- the aqueous cleavage of the Si-O bond of SiF3-OSi(OH)3 (a cluster model of SiO2) by HF, 4 further explicit waters, etchant at 1 mol/L, associative path: ωB97M-V/SMD//B3LYP-D4 (remark: this method missed its lab check) fourth transition-state free energy with respect to infinitely separated reactants (silicon–oxygen bond cleavage, 25 °C) 11.0 kJ mol⁻¹, G(product complex) − G(separated reactants) at 25 °C -0.2 kJ mol⁻¹
- Zn4SeS3 (space group P-43m), N on S's site, an ordered alloy, with the pure elements as reservoirs: r2SCAN with HSE06 band edges (remark: not checked against measurements) formation energy (E<sub>F</sub> = E<sub>g</sub>/2) 2.58 eV, favored charge state for the Fermi level at the gap center -1 e